Simulation summary

| formula | symmetry | case | functional | remark | result |
|---|---|---|---|---|---|
| BaBe2Sb2 | I4/mmm | - | LDA | - | density of states N(E) averaged over approximately E_F ± 0.2 eV 0.090 states/eV per atom |
| PtAl5 | I4/mcm | - | r²SCAN | - | phonon-induced electrical resistivity parallel to the basal plane at 300 K 38.18 uOhm cm; 300 K lattice-scattering resistivity along c 9.829 uOhm cm; electron-phonon coupling strength λ 0.287; mean free path of electrons at 300 K 12.86 nm |
| PbSe2 (lead diselenide) | I4/mcm, no. 140 | at p = 1 GPa | SOGGA | without LO-TO splitting | maximum zone-center phonon frequency (no LO-TO splitting) 265 cm^-1 |
| CdHg5Te6 | P3m1 | -0.8% uniaxial strain along [0001] | r²SCAN | - | lattice constant a 4.659 angstrom; cell parameter along the c axis 22.57 angstrom; theoretical density 7.360 g/cm^3; ⟨d_NN⟩ 2.840 angstrom; shortest center-to-vertex distance in the Te coordination polyhedron 2.836 angstrom; distance from tellurium to the furthest atom in its first coordination sphere 2.848 angstrom |
| MgCd3S2Se2 | R3m, no. 160 | at p = 6 GPa | vdW-DF3-opt1 | - | volume 23.9 A^3/atom |
| B5P2AsBi2 | C2, no. 5 | at p = 5 GPa | GW (G0W0 from r2SCAN) | - | computed direct gap E_g,dir 2.114 eV |
| CsNa2BiBr6 (cesium sodium bismuth bromide) | R3, no. 146 | +2.4% biaxial strain parallel to (0001) | PBEsol | - | total (electronic + ionic) dielectric constant 8.7 |
| MoRh6Si (molybdenum rhodium silicide) | P4/mmm, no. 123 | - | PET-OMAD-S (machine-learned potential) | - | second-order elastic constant C44 180.0 GPa; Poisson's ratio ν_H in the Hill approximation 0.284; polycrystalline longitudinal elastic wave velocity v_l 6.301 km/s; speed of sound (shear waves, polycrystal) 3.460 km/s; Debye characteristic temperature from elastic data 483.2 K |